Calculated properties

B1WC gives CuAgCdSnSe4 [No. 5] (remark: doubtful: it includes the strain energy of another functional's geometry) an E_mix (ref. Cu2CdSnSe4 and Ag2CdSnSe4, both I-42m) of -0.879 meV atom⁻¹.